Calculated properties

Crystal, Space group, Case, Functional, Result
In2ScGaO6, R3, -, DFT-PBEsol, effective mass of electrons 0.29 m0
rutile-type RuO2, -, "(001) surface, thickness t = 6.2 Å", PBE+D2, "near-Fermi-level density of states (DOS, window half-width ≈ 0.2 eV) 0.576 states/eV per atom"